TiMnSb in No. 129, shear strain of +3.38% between the [001] and [100] directions / LAK / DOS near E$_F$ (about ±0.2 eV) 0.413 states/eV per atom